Computed values

formula; case; method; remark; most stable defect charge state with the Fermi energy at the valence-band maximum of Al0.25Ga0.75N [e]; stable charge state at the CBM of Al0.25Ga0.75N [e]
an N dangling bond (backed by two Ga and one Al) near the interface of Si3N4 on the polar faces of Al0.25Ga0.75N; 1.1 Å into the Al0.25Ga0.75N from interface 2, the N face, (000-1), of Al0.25Ga0.75N against Si3N4; HISS; "one site in one model; shallow levels aren't counted"; 0.00; -1
an O vacancy near the interface of Al2O3 on Al0.25Ga0.75N(0001); 3.2 Å into the amorphous Al2O3 from interface 2, the N face, (000-1), of Al0.25Ga0.75N against Al2O3, at a site bonded to 3 Al; TASK; "one site in one model; shallow levels aren't counted; includes a wider rearrangement of the stack; a lower structure may be missing"; 2; 0.00